Calculated properties

Within r2SCAN+rVV10, HfTeO5 (Cc) is found to have a calculated density of 7.84 g/cm3, an energy above the lowest-energy combination of other phases of 82 meV per atom and a crystal binding energy relative to isolated atoms of 5.51 eV atom⁻¹.

Sr2BeP2 (Cmc21) was studied in r2SCAN, where its calculated density equals 3.30 g/cm3, its energy above the lowest-energy combination of other phases equals 40 meV per atom and its crystal binding energy relative to isolated atoms equals 3.90 eV atom⁻¹.

Within r2SCAN+rVV10, yttrium cobaltite (Pnma, no. 62) (spin polarisation off) is found to have a calculated density of 6.42 g/cm3 and a crystal binding energy relative to isolated atoms of 6.25 eV atom⁻¹.

Within r2SCAN+U, Bi3FeO6 (Cmc21) is found to have a calculated density of 8.38 g/cm3 and an energy above the lowest-energy combination of other phases of 70 meV per atom.

CrFeSb4 (P2/m) was studied in r2SCAN, where its calculated density equals 7.48 g/cm3, its energy above the lowest-energy combination of other phases equals 70 meV per atom, its crystal binding energy relative to isolated atoms equals 3.03 eV atom⁻¹ and its density of states at the Fermi energy equals 0.53 per eV per atom.

Ge16HfS48Si15 (P1, no. 1) was studied in r2SCAN+D4, where its calculated density equals 2.89 g/cm3 and its energy above the lowest-energy combination of other phases equals 41 meV per atom.

tetragonal PWO was studied in r2SCAN+rVV10, where its calculated density equals 8.52 g/cm3, its energy above the lowest-energy combination of other phases equals -74 meV per atom and its crystal binding energy relative to isolated atoms equals 5.92 eV atom⁻¹. As measured, it has a density of 8.23 g/cm³ (tetragonal).

Within r2SCAN+U, rubidium metavanadate (Pbcm, no. 57) is found to have a calculated density of 3.56 g/cm3 and an energy above the lowest-energy combination of other phases of -19 meV per atom.

Ba2O5Zr2 (P4/mmm, no. 123) was studied in r2SCAN, where its calculated density equals 6.07 g/cm3, its energy above the lowest-energy combination of other phases equals 95 meV per atom, its crystal binding energy relative to isolated atoms equals 6.53 eV atom⁻¹ and its density of states at the Fermi energy equals 0.06 per eV per atom.

AgCuIn2Se2Te2 (C2, no. 5) was studied in r2SCAN+rVV10, where its calculated density equals 5.91 g/cm3, its energy above the lowest-energy combination of other phases equals 26 meV per atom and its crystal binding energy relative to isolated atoms equals 3.28 eV atom⁻¹.

BiZr (Fm-3m, no. 225) was studied in r2SCAN+rVV10, where its calculated density equals 9.42 g/cm3, its energy above the lowest-energy combination of other phases equals 207 meV per atom, its crystal binding energy relative to isolated atoms equals 4.57 eV atom⁻¹ and its density of states at the Fermi energy equals 0.74 per eV per atom.

Within r2SCAN, scheelite-type barium tungstate is found to have a calculated density of 6.33 g/cm3, an energy above the lowest-energy combination of other phases of -88 meV per atom and a crystal binding energy relative to isolated atoms of 6.42 eV atom⁻¹. When it is measured, the density is 6.4 g/cm³ (tetragonal).

Within r2SCAN, silver thiogallate (P3m1, no. 156) is found to have a calculated density of 5.30 g/cm3, an energy above the lowest-energy combination of other phases of 145 meV per atom and a crystal binding energy relative to isolated atoms of 3.38 eV atom⁻¹. In the lab, AgGaS2 (chalcopyrite, I-42d) shows a density of 4.72 g/cm³ (X-ray).

Within r2SCAN, Ti16Fe15Bi (Fm-3m) is found to have a calculated density of 6.66 g/cm3, an energy above the lowest-energy combination of other phases of 58 meV per atom, a crystal binding energy relative to isolated atoms of 4.78 eV atom⁻¹ and a density of states at the Fermi energy of 0.76 per eV per atom.

Rh3Tl2S2 (R-3m) was studied in r2SCAN, where its calculated density equals 9.87 g/cm3, its energy above the lowest-energy combination of other phases equals -23 meV per atom, its crystal binding energy relative to isolated atoms equals 4.18 eV atom⁻¹ and its density of states at the Fermi energy equals 0.58 per eV per atom.

Within r2SCAN, cubic double perovskite strontium aluminum niobate is found to have a calculated density of 5.50 g/cm3, an energy above the lowest-energy combination of other phases of -47 meV per atom and a crystal binding energy relative to isolated atoms of 6.36 eV atom⁻¹.

Ni3TeO6 (R3) was studied in r2SCAN, where its calculated density equals 6.42 g/cm3, its energy above the lowest-energy combination of other phases equals -35 meV per atom and its crystal binding energy relative to isolated atoms equals 4.50 eV atom⁻¹.

Mg6Cu16Si7-type Ge7Hf6Ni16 was studied in r2SCAN, where its calculated density equals 11.01 g/cm3, its energy above the lowest-energy combination of other phases equals -29 meV per atom, its crystal binding energy relative to isolated atoms equals 5.42 eV atom⁻¹ and its density of states at the Fermi energy equals 0.52 per eV per atom.

Within r2SCAN+rVV10, S4TeTl2 (C2/m, no. 12) is found to have a calculated density of 5.99 g/cm3, an energy above the lowest-energy combination of other phases of 34 meV per atom and a crystal binding energy relative to isolated atoms of 3.00 eV atom⁻¹.

N16Pa15Sb (Im-3m, no. 229) was studied in PBEsol, where its calculated density equals 13.31 g/cm3, its energy above the lowest-energy combination of other phases equals 161 meV per atom and its density of states at the Fermi energy equals 0.63 per eV per atom.

Within B3LYP, Bi8Lu7O32Ru (P1, no. 1) is found to have a calculated density of 8.75 g/cm3.

chalcopyrite AGSe was studied in r2SCAN, where its calculated density equals 5.60 g/cm3 and its crystal binding energy relative to isolated atoms equals 3.23 eV atom⁻¹. When AgGaSe2 (I-42d) is measured, the density is 5.84 g/cm³ (chalcopyrite, X-ray) and the cohesive energy is 3.651 eV per atom (mass spectrometry).

Al15Fe9O32 (C2/m, no. 12) was studied in r2SCAN, where its calculated density equals 4.35 g/cm3, its energy above the lowest-energy combination of other phases equals 50 meV per atom and its crystal binding energy relative to isolated atoms equals 5.99 eV atom⁻¹.

MgCdZnMnTi4O12 (P1) was studied in r2SCAN+U, where its calculated density equals 4.92 g/cm3 and its energy above the lowest-energy combination of other phases equals 13 meV per atom.

orthorhombic CuS (Cmcm) was studied in r2SCAN, where its calculated density equals 4.75 g/cm3, its energy above the lowest-energy combination of other phases equals 8 meV per atom, its crystal binding energy relative to isolated atoms equals 3.70 eV atom⁻¹ and its density of states at the Fermi energy equals 0.28 per eV per atom. Measurements on CuS (P63/mmc) find a density of 4.6 g/cm³ (288 to 298 K) and a cohesive energy of 670.2 kJ/mol (298 K).

CdTi2O5 (Cmcm) was studied in r2SCAN, where its calculated density equals 4.81 g/cm3, its energy above the lowest-energy combination of other phases equals 50 meV per atom and its crystal binding energy relative to isolated atoms equals 5.87 eV atom⁻¹.

Ru16GaSi15 (Fm-3m) was studied in r2SCAN, where its calculated density equals 8.81 g/cm3, its energy above the lowest-energy combination of other phases equals 5 meV per atom, its crystal binding energy relative to isolated atoms equals 6.07 eV atom⁻¹ and its density of states at the Fermi energy equals 0.13 per eV per atom.

Within B3LYP, CdMg26Se27 (Fm-3m, no. 225) is found to have a calculated density of 4.17 g/cm3 and an energy above the lowest-energy combination of other phases of 133 meV per atom.

Within r2SCAN, Al2CuLiTe4 (I-4, no. 82) is found to have a calculated density of 4.63 g/cm3, an energy above the lowest-energy combination of other phases of 10 meV per atom and a crystal binding energy relative to isolated atoms of 3.35 eV atom⁻¹.

Sc3Bi2Te (C2/m) was studied in r2SCAN, where its calculated density equals 7.08 g/cm3, its energy above the lowest-energy combination of other phases equals 24 meV per atom, its crystal binding energy relative to isolated atoms equals 4.15 eV atom⁻¹ and its density of states at the Fermi energy equals 0.40 per eV per atom.

Within r2SCAN+rVV10, As2S4Sr (P1, no. 1) is found to have a calculated density of 3.41 g/cm3, an energy above the lowest-energy combination of other phases of 63 meV per atom and a crystal binding energy relative to isolated atoms of 3.70 eV atom⁻¹.

Ca2Cu2Ga (Immm, no. 71) was studied in r2SCAN, where its calculated density equals 4.50 g/cm3, its energy above the lowest-energy combination of other phases equals -7 meV per atom, its crystal binding energy relative to isolated atoms equals 3.26 eV atom⁻¹ and its density of states at the Fermi energy equals 0.42 per eV per atom.